{"formula": "W4CoNiB4", "sg": "Pmmm", "case": "(121) surface, no spin", "xc": "r²SCAN", "WF [eV]": 4.7}
{"formula": "Zr5Pt2In4", "sg": "Pnma", "case": "(301) surface", "xc": "r²SCAN", "WF [eV]": 4.0}
{"formula": "Ti4Au2SiC2", "sg": "P63/mmc", "case": "(0001) surface", "xc": "r²SCAN", "WF [eV]": 3.8}
{"formula": "Tb5Ag2Sb", "sg": "Fmmm", "case": "(151) surface", "xc": "r2SCAN+rVV10", "WF [eV]": 3.3}
{"formula": "NiPbBi2", "sg": "Pnma", "case": "(103) surface, no spin", "xc": "PBEsol", "WF [eV]": 3.9}
{"formula": "Sc4WRu5", "sg": "P4/m", "case": "(210) surface", "xc": "r²SCAN", "WF [eV]": 3.6}
{"formula": "hexagonal BaSn3", "sg": "P6_3/mmc, hexagonal", "case": "(0001) facet", "xc": "r2SCAN+rVV10", "WF [eV]": 3.6}
{"formula": "Pt3Si", "sg": "Pnma", "case": "(031) surface", "xc": "r²SCAN", "WF [eV]": 5.3}
{"formula": "orthorhombic BaMg4Ga", "sg": "Pmma, orthorhombic", "case": "(101) facet", "xc": "r²SCAN", "WF [eV]": 2.9}
{"formula": "orthorhombic Zr5Pd6Sn9", "sg": "P222_1, orthorhombic", "case": "(100) facet", "xc": "r²SCAN", "WF [eV]": 4.8}
{"formula": "monoclinic MgVO2", "sg": "P2/m, monoclinic", "case": "(20-1) facet", "xc": "r²SCAN", "WF [eV]": 3.6}
{"formula": "tetragonal TiV4MnRu2", "sg": "P4/mmm, tetragonal", "case": "(103) facet", "xc": "r²SCAN", "WF [eV]": 4.3}